Calculated properties

Sb$_4$Se$_4$Br$_3$Cl (Cm) by r2SCAN+D3(BJ)-ATM -> E$_{form}$ -0.6 eV per atom